{"compound": "La₂Ni₂Au", "space_group": "Cmmm", "system": "barium on the lanthanum site, 12.5% Ba substitution", "method": "WC", "electronic DOS in a window of about ±0.4 eV centered on the Fermi energy [states/eV per atom]": 0.785}
{"compound": "WTa₆", "space_group": "C2/m", "method": "r2SCAN", "electronic DOS in a window of about ±0.4 eV centered on the Fermi energy [states/eV per atom]": 1.110}
{"compound": "SrPdRhGe2", "space_group": "I-4m2", "system": "neutral Sr vacancy, 25-atom cell", "method": "vdW-DF", "electronic DOS in a window of about ±0.4 eV centered on the Fermi energy [states/eV per atom]": 0.587}
{"compound": "YZnGe", "space_group": "P63/mmc", "method": "PBEsol", "electronic DOS in a window of about ±0.4 eV centered on the Fermi energy [states/eV per atom]": 0.246}
{"compound": "Sc2HfTiIr3", "space_group": "Cm", "method": "rMS-RPBEl", "electronic DOS in a window of about ±0.4 eV centered on the Fermi energy [states/eV per atom]": 0.402}
{"compound": "TlSe-type InGaSe₂", "system": "mercury on the gallium site, 1/8 substitution", "method": "r²SCAN+SOC", "electronic DOS in a window of about ±0.4 eV centered on the Fermi energy [states/eV per atom]": 0.216}
{"compound": "AlB2-type tungsten diboride", "space_group": "P6/mmm", "method": "HSE06", "electronic DOS in a window of about ±0.4 eV centered on the Fermi energy [states/eV per atom]": 0.352}
{"compound": "Na₂Li₂PtO₄", "space_group": "Cm", "method": "OFR2", "remark": "doubtful: a missing or small moment may come from starting with too little spin, or none", "electronic DOS in a window of about ±0.4 eV centered on the Fermi energy [states/eV per atom]": 0.734}
{"compound": "SrPd₄Ag", "space_group": "F4̄3m", "system": "neutral palladium-site vacancy, 24-site supercell", "method": "SCAN", "electronic DOS in a window of about ±0.4 eV centered on the Fermi energy [states/eV per atom]": 0.627}
{"compound": "Si7C", "space_group": "Cm", "system": "P substituting for C (site 2 of 2), 1 in 4", "method": "HSE06", "electronic DOS in a window of about ±0.4 eV centered on the Fermi energy [states/eV per atom]": 0.077}
{"compound": "Cu₅Ge", "space_group": "Cmmm", "system": "neutral copper on the germanium site, 36-site supercell", "method": "r²SCAN+rVV10", "electronic DOS in a window of about ±0.4 eV centered on the Fermi energy [states/eV per atom]": 0.307}
{"compound": "Cu₉GaAl₂", "space_group": "P4/mmm", "system": "lead on the aluminum site, 1/8 substitution", "method": "r2SCAN", "electronic DOS in a window of about ±0.4 eV centered on the Fermi energy [states/eV per atom]": 0.278}